Simulation summary

Pd1 Sb3 Zr5 in P6$_{3}$/mcm / r²SCAN / shear modulus of elasticity: 61.9 GPa / tensile modulus: 159 GPa / Poisson's ratio σ: 0.29 / density: 8.08 g/cm3 / B: 125 GPa / A$_{U}$: 0.23
C24H28N2 in P-1 / r2SCAN+rVV10 / shear modulus of elasticity: 4.9 GPa / tensile modulus: 12.9 GPa / Poisson's ratio σ: 0.32 / density: 1.27 g/cm3 / B: 11.5 GPa / A$_{U}$: 3.4
Ag1 Au8 Pd2 in C2/m / r²SCAN / shear modulus of elasticity: 30.0 GPa / tensile modulus: 84.6 GPa / Poisson's ratio σ: 0.41 / density: 16.9 g/cm3 / B: 154 GPa / A$_{U}$: 0.89
Ca1 Fe1 Mg14 O16 in Pmmm / r2SCAN+U / shear modulus of elasticity: 122 GPa / tensile modulus: 291 GPa / Poisson's ratio σ: 0.20 / density: 3.70 g/cm3 / B: 161 GPa / A$_{U}$: 0.10
CdI2-type TiCl$_{2}$ / r2SCAN+U+rVV10 / shear modulus of elasticity: 12.1 GPa / tensile modulus: 30.5 GPa / Poisson's ratio σ: 0.27 / density: 2.86 g/cm3 / B: 19.9 GPa / A$_{U}$: 2.1; vs experiment: density 3.13 g/cm³ (298 K)
Cs2 I5 Pa1 Se1 in I4mm / r2SCAN+rVV10 / shear modulus of elasticity: 6.7 GPa / tensile modulus: 17.3 GPa / Poisson's ratio σ: 0.29 / density: 5.10 g/cm3 / B: 13.6 GPa / A$_{U}$: 0.60
Al1 Ir4 Ta3 in P4/mmm / r²SCAN / shear modulus of elasticity: 129 GPa / tensile modulus: 336 GPa / Poisson's ratio σ: 0.30 / density: 18.3 g/cm3 / B: 286 GPa / A$_{U}$: 0.23
Ruddlesden-Popper Ca$_{2}$MnO$_{4}$ in I4$_{1}$/acd / r2SCAN+U / shear modulus of elasticity: 84.6 GPa / tensile modulus: 215 GPa / Poisson's ratio σ: 0.27 / density: 4.10 g/cm3 / B: 156 GPa / A$_{U}$: 0.19; vs experiment: Ca2MnO4 (K2NiF4 type, I4/mmm): density 4.067 g/cm³ (powder, 298 K, from measured lattice constants, X-ray density)
Ge1 N1 Te1 in Cm / r2SCAN+rVV10 / shear modulus of elasticity: 8.3 GPa / tensile modulus: 20.7 GPa / Poisson's ratio σ: 0.24 / density: 4.01 g/cm3 / B: 9.0 GPa / A$_{U}$: 7.6
In3 Pd1 Sr2 in P6$_{3}$/mmc / r²SCAN / shear modulus of elasticity: 29.1 GPa / tensile modulus: 73.1 GPa / Poisson's ratio σ: 0.26 / density: 6.64 g/cm3 / B: 50.4 GPa / A$_{U}$: 0.04
N2 Pt1 Y2 in I4/mmm / r²SCAN / shear modulus of elasticity: 91.7 GPa / tensile modulus: 232 GPa / Poisson's ratio σ: 0.26 / density: 8.87 g/cm3 / B: 163 GPa / A$_{U}$: 0.53
Co1 Ir1 Si2 Sr2 in P$\bar{4}$m2 / r2SCAN+rVV10 / shear modulus of elasticity: 33.7 GPa / tensile modulus: 80.2 GPa / Poisson's ratio σ: 0.19 / density: 5.69 g/cm3 / B: 31.9 GPa / A$_{U}$: 2.8
F8 Mg2 Sr1 V1 in Cmmm / r2SCAN+U / shear modulus of elasticity: 33.6 GPa / tensile modulus: 89.6 GPa / Poisson's ratio σ: 0.33 / density: 3.56 g/cm3 / B: 88.5 GPa / A$_{U}$: 4.2
PdRh2Te6 in C2/m / r2SCAN+rVV10 / shear modulus of elasticity: 33.6 GPa / tensile modulus: 88.6 GPa / Poisson's ratio σ: 0.32 / density: 8.15 g/cm3 / B: 77.0 GPa / A$_{U}$: 0.69
CuAuSn2Se4 in Fmm2 / r2SCAN+rVV10 / shear modulus of elasticity: 11.6 GPa / tensile modulus: 31.4 GPa / Poisson's ratio σ: 0.35 / density: 6.90 g/cm3 / B: 24.6 GPa / A$_{U}$: 3.6
Ge2 Pt3 in Pnma / r²SCAN / shear modulus of elasticity: 56.1 GPa / tensile modulus: 153 GPa / Poisson's ratio σ: 0.36 / density: 15.1 g/cm3 / B: 181 GPa / A$_{U}$: 0.27
K2S in P63/mmc / r2SCAN+rVV10 / shear modulus of elasticity: 11.1 GPa / tensile modulus: 28.9 GPa / Poisson's ratio σ: 0.30 / density: 2.21 g/cm3 / B: 22.2 GPa / A$_{U}$: 1.3; vs experiment: K2S (fluorite, Fm-3m): density 1.8 g/cm³ (X-ray)
Al4 Tc1 in Cm / r²SCAN / shear modulus of elasticity: 80.0 GPa / tensile modulus: 200 GPa / Poisson's ratio σ: 0.25 / density: 4.52 g/cm3 / B: 134 GPa / A$_{U}$: 0.30; vs experiment: Al4 Tc1 (phase not stated): density 4.723 g/cm³ (X-ray)
Au1 Cu1 Ti1 Zn1 in F$\bar{4}$3m / r²SCAN / shear modulus of elasticity: 33.7 GPa / tensile modulus: 94.0 GPa / Poisson's ratio σ: 0.40 / density: 10.5 g/cm3 / B: 150 GPa / A$_{U}$: 13
Ge2 Hf3 in P4/mbm / r²SCAN / shear modulus of elasticity: 93.0 GPa / tensile modulus: 229 GPa / Poisson's ratio σ: 0.23 / density: 12.1 g/cm3 / B: 143 GPa / A$_{U}$: 0.19
Ti3O5 in P2/c / r2SCAN+U / shear modulus of elasticity: 79.3 GPa / tensile modulus: 209 GPa / Poisson's ratio σ: 0.32 / density: 4.25 g/cm3 / B: 193 GPa / A$_{U}$: 0.13; vs experiment: Ti3O5 (monoclinic, C2/m): density 4.24 g/cm³ (theoretical density)
Mo1 Ru4 Ti5 in P4/mmm / r²SCAN / shear modulus of elasticity: 96.1 GPa / tensile modulus: 251 GPa / Poisson's ratio σ: 0.31 / density: 8.37 g/cm3 / B: 218 GPa / A$_{U}$: 0.31
Ba1 Ca1 Co1 La2 in P4/mmm / r²SCAN / shear modulus of elasticity: 13.7 GPa / tensile modulus: 33.7 GPa / Poisson's ratio σ: 0.23 / density: 4.65 g/cm3 / B: 19.5 GPa / A$_{U}$: 0.42
ThCr2Si2-type TlCo$_{2}$S$_{2}$ / r²SCAN / shear modulus of elasticity: 26.2 GPa / tensile modulus: 67.6 GPa / Poisson's ratio σ: 0.29 / density: 6.81 g/cm3 / B: 53.2 GPa / A$_{U}$: 0.44
Au2 Ga1 Sr2 in C2/c / r²SCAN / shear modulus of elasticity: 16.4 GPa / tensile modulus: 44.2 GPa / Poisson's ratio σ: 0.35 / density: 8.19 g/cm3 / B: 47.2 GPa / A$_{U}$: 0.51
Cu2 Mn1 Sc3 in P4/mmm / r²SCAN / shear modulus of elasticity: 46.6 GPa / tensile modulus: 117 GPa / Poisson's ratio σ: 0.26 / density: 4.93 g/cm3 / B: 80.4 GPa / A$_{U}$: 0.18
BaSc2S4 in Pnma / r²SCAN / shear modulus of elasticity: 41.2 GPa / tensile modulus: 104 GPa / Poisson's ratio σ: 0.26 / density: 3.69 g/cm3 / B: 72.2 GPa / A$_{U}$: 0.07
Cu1 Hf1 Mo1 Ti1 in P4mm / r²SCAN / shear modulus of elasticity: 46.8 GPa / tensile modulus: 127 GPa / Poisson's ratio σ: 0.36 / density: 9.82 g/cm3 / B: 146 GPa / A$_{U}$: 0.13
Ba4 Ca1 Mo3 O12 in Immm / r2SCAN+U / shear modulus of elasticity: 86.3 GPa / tensile modulus: 216 GPa / Poisson's ratio σ: 0.25 / density: 6.26 g/cm3 / B: 145 GPa / A$_{U}$: 0.12
Al5 Mg3 Sr4 in P6$_{3}$/mmc / r²SCAN / shear modulus of elasticity: 30.2 GPa / tensile modulus: 71.9 GPa / Poisson's ratio σ: 0.19 / density: 2.94 g/cm3 / B: 38.5 GPa / A$_{U}$: 0.00
Sc5 Si1 Te5 in C2/m / r2SCAN+rVV10 / shear modulus of elasticity: 40.1 GPa / tensile modulus: 98.5 GPa / Poisson's ratio σ: 0.23 / density: 5.14 g/cm3 / B: 60.0 GPa / A$_{U}$: 0.55
Ba1 F1 S2 Sb1 in P$\bar{1}$ / r2SCAN+rVV10 / shear modulus of elasticity: 16.3 GPa / tensile modulus: 41.2 GPa / Poisson's ratio σ: 0.26 / density: 4.54 g/cm3 / B: 28.1 GPa / A$_{U}$: 0.60